Ga3PAs2 [I-4m2]; revPBE+D3(BJ) (remark: doubtful: it includes the strain energy of another functional's geometry); formation energy per atom -0.30 eV/atom
rhombohedral ordered GeS₀.₄Se₀.₆ [R3̄m]; LDA; formation energy per atom -0.36 eV/atom
rhombohedral Ge2 In3 [R3̄m]; PET-OMat-S (machine-learned potential) (remark: doubtful: it includes the strain energy of another functional's geometry); formation energy per atom 0.17 eV/atom
Ga3Te [Fm-3m]; r2SCAN (remark: doubtful: it includes the strain energy of another functional's geometry); formation energy per atom 0.28 eV/atom
cubic Fe7 Ru1 [Im3̄m]; MACE-MPA-0 (machine-learned potential); formation energy per atom 0.06 eV/atom
cubic Ag1 Cu2 Sn1 [F4̄3m]; LDA; formation energy per atom 0.11 eV/atom
cubic Cu1 Ge1 Mg2 [F4̄3m]; PBE+D3 (remark: doubtful: it includes the strain energy of another functional's geometry); formation energy per atom 0.05 eV/atom
hexagonal Cs2 N2 O1 Zn3 [P6/mmm]; SevenNet-l3i5 (machine-learned potential); formation energy per atom -0.01 eV/atom
orthorhombic Mg1 Se4 Sn1 Zn1 [Ama2]; PBEsol; formation energy per atom -0.64 eV/atom
Si2TeO3 [C2]; PBE; formation energy per atom -1.99 eV/atom
rhombohedral ordered RuGe₀.₂₅Si₀.₇₅ [R3]; PBE; formation energy per atom -0.50 eV/atom
orthorhombic Cl1 Cu1 P1 V1 [Fmm2]; PBE+D3(BJ) (remark: not the ground state); formation energy per atom -0.19 eV/atom
cubic perovskite PbTiO₃, optimized from Pm-3m input geometry; PBE; formation energy per atom -2.29 eV/atom; vs experiment: PbTiO3 (macedonite, P4mm): formation enthalpy -1198.7 kJ/mol (298.15 K)
tetragonal O4 Ta1 V1 [P4̄2₁m], ferromagnetic; LDA (remark: doubtful: it includes the strain energy of another functional's geometry); formation energy per atom -3.07 eV/atom
orthorhombic Al1 Br4 Li1 [Cmmm]; LDA; formation energy per atom -1.52 eV/atom
hexagonal ordered GaTe₀.₅Se₀.₅ [P6̄m2], P6̄m2-type order, 35% pairs of dissimilar atoms; LDA (remark: doubtful: it includes the strain energy of another functional's geometry); formation energy per atom -0.40 eV/atom
GaScO3 [P3m1]; PBE (remark: doubtful: it includes the strain energy of another functional's geometry); formation energy per atom -2.54 eV/atom
trigonal Ge2 O5 Sb2 [P3̄m1]; rVV10; formation energy per atom -0.93 eV/atom
cubic S3 W1 [Pm3̄m]; r2SCAN (remark: doubtful: it includes the strain energy of another functional's geometry); formation energy per atom -0.01 eV/atom
orthorhombic Cu1 Hf1 Sb3 Ti1 [Pmm2]; PBEsol; formation energy per atom -0.37 eV/atom
NbSiC2 [P3m1]; PBE; formation energy per atom 0.01 eV/atom
hexagonal Sn1 Te4 W1 [P6̄m2]; PBE (remark: doubtful: it includes the strain energy of another functional's geometry); formation energy per atom 0.06 eV/atom
monoclinic Ag1 P2 Sb1 Se6 [C2]; r2SCAN+rVV10 (remark: doubtful: it includes the strain energy of another functional's geometry); formation energy per atom -0.18 eV/atom
monoclinic Cr1 Mo1 Sb4 [P2/m]; PET-OMat-S (machine-learned potential); formation energy per atom 0.16 eV/atom
In2ScAlO6 [P-6m2]; PBEsol; formation energy per atom -2.47 eV/atom
monoclinic Nb1 O2 P1 Ta2 [Pm]; PBEsol; formation energy per atom -1.27 eV/atom
MoSnS4 [C2/m]; rev-vdW-DF2; formation energy per atom -0.55 eV/atom
hexagonal I1 Mo1 Sb1 [P6̄m2]; LDA (remark: doubtful: it includes the strain energy of another functional's geometry); formation energy per atom 0.12 eV/atom
rhombohedral B1 Ir3 Li3 Zr2 [R3m]; PET-OMAD-S (machine-learned potential); formation energy per atom -0.41 eV/atom
cubic NbN; r2SCAN; formation energy per atom -1.11 eV/atom; vs experiment: NbN (phase not stated): formation enthalpy -59 kcal/mol, or -1.28 eV/atom (298 K)
monoclinic Al1 As4 Ga2 In1 [Pm]; PBE; formation energy per atom -0.34 eV/atom
GaPbTe [R-3m]; MS2 (remark: doubtful: it includes the strain energy of another functional's geometry); formation energy per atom 0.01 eV/atom